DFT results

We ran r2SCAN on the (001) face of barium palladium sulfide BaPd$_{2}$S$_{4}$ (space group P2$_{1}$/m, No. 11) (top layer a half layer of Ba$_{2}$S$_{2}$, then S, from the bulk band edges) and found that its EA is 2.79 eV.

We ran r2SCAN on ordered ZnSe$_{0.5}$S$_{0.5}$ (space group P3m1, No. 156) and found that its E$_{hull}$ is 16 meV atom⁻¹, its atomization energy per atom is 3.01 eV atom⁻¹ and its theoretical density is 4.75 g/cm³.

When the (110) surface of Ca2SiF8 (space group C2/m) (ending in F over F and Si, from the bulk band edges) is calculated with HSE06, the IP is 11.48 eV.

When the point defect $\mathrm{V_{Ge}}$ in InGeSe (space group R$\bar{3}$m, No. 166) is calculated with r2SCAN+rVV10 with HSE06 band edges, the emission bandwidth at 300 K for hole capture by a center of charge -2 is 0.24 eV.

When a (0001)-oriented Mn5Si3-type Zr$_{5}$Si$_{3}$ surface (top layer Zr$_{3}$Si$_{3}$, then 2 Zr) is calculated with r2SCAN, the work function is 4.00 eV.

When the $\mathrm{V_{S}}$–$\mathrm{Al_{Zn}}$ pair in zinc-blende ZnS is calculated with HSE06, the ε(3+/+) − E$_{v}$ is 0.97 eV, the E$_{c}$ − ε(3+/+) is 2.40 eV, the ε(+/−) − E$_{v}$ is 2.52 eV and the E$_{c}$ − ε(+/−) is 0.85 eV.

We ran r2SCAN+rVV10 on the (0001) surface of YbMg2Bi2 (space group P-3m1) (ending in Mg over Bi) and found that its mean of the two principal surface stresses (tension positive) is 0.2 N/m.

When the (110) face of lanthanum molybdenum oxide LaMoO$_{4}$ (space group Cmcm, No. 63) (top layer 2 O, then Mo, from the bulk band edges) is calculated with r2SCAN+U, the IP is 5.22 eV.